optB86b-vdW predicts that AsBi3Hg2Sn2 in #5 (remark: doubtful: it includes the strain energy of another functional's geometry) has an energy relative to the composition-weighted average of HgSnAs2 and HgSnBi2 in their I-42d forms of -14.62 meV atom⁻¹.